Computed values

Mn5PtNi4 (space group P4/mmm) was studied in SevenNet-0 (machine-learned potential), where its formation energy per atom equals -0.1 eV per atom.

Within r2SCAN+rVV10, Pb3Zr2TiO9 (space group Pm) (remark: doubtful: it includes the strain energy of another functional's geometry) is found to have a formation energy per atom of -2.7 eV per atom.

AgGaB4C4 (space group P2/m) was studied in PBE, where its formation energy per atom equals 0.2 eV per atom.

A two-dimensional (2D) nanosheet of VSSe was studied in PET-OMat-S (machine-learned potential), where its formation energy per atom equals -0.8 eV per atom.

Ca3SnI8 (space group P3m1) was studied in rev-vdW-DF2, where its formation energy per atom equals -1.7 eV per atom.

Within PBEsol, PdPt2Ni2 (space group Imm2) is found to have a formation energy per atom of 0.0 eV per atom.

Within PBE, SrZnPF (space group P4/nmm) (remark: doubtful: it includes the strain energy of another functional's geometry) is found to have a formation energy per atom of -1.9 eV per atom.

Within r2SCAN, K2CdZnAs2 (space group P-6m2) is found to have a formation energy per atom of -0.5 eV per atom.

Within PBEsol, ZnSnO2 (space group Pm) is found to have a formation energy per atom of -1.2 eV per atom.

TaVWC2 (space group R3m) was studied in LDA (remark: doubtful: it includes the strain energy of another functional's geometry), where its formation energy per atom equals -0.4 eV per atom.

Within r2SCAN, copper scandium oxide (CuScO2) (space group P4/mmm) (remark: doubtful: it includes the strain energy of another functional's geometry) is found to have a formation energy per atom of -2.0 eV per atom.

ZrTiSi2 (space group Pmc2_1) was studied in LAK (remark: doubtful: it includes the strain energy of another functional's geometry), where its formation energy per atom equals -0.8 eV per atom.